Fe2RhIr (space group P4/mmm)
functional: DFT (r2SCAN)
states at the Fermi level: 0.25 per eV per atom

HoRuSi (space group Pnma)
functional: DFT (r2SCAN)
states at the Fermi level: 0.74 per eV per atom

Ba$_6$Pt$_3$Sb (space group P2$_1$/m)
functional: DFT (r2SCAN)
states at the Fermi level: 0.50 per eV per atom

Ni$_3$IrCu$_2$ (space group Fddd)
functional: DFT (r2SCAN)
states at the Fermi level: 0.86 per eV per atom

Nb$_{12}$CuAl$_3$ (space group Pmmm)
functional: DFT (r2SCAN)
states at the Fermi level: 1.17 per eV per atom

Cr$_2$Rh$_5$Ge (space group Pbam)
functional: DFT (r2SCAN)
states at the Fermi level: 0.81 per eV per atom

Cu$_2$Zn (space group I4$_1$/amd)
functional: DFT (r2SCAN)
states at the Fermi level: 0.28 per eV per atom

Hf$_2$NbFe (space group P4/mmm)
functional: DFT (r2SCAN)
states at the Fermi level: 0.73 per eV per atom